CsHg₂P in I4₁/amd was studied in HSE06 (remark: doubtful: it includes the strain energy of another functional's geometry), where its heat of formation equals 0.09 eV atom⁻¹.
Sc5Bi4Te in I4/mmm was studied in BEEF-vdW, where its V/N equals 27.5 A^3/atom.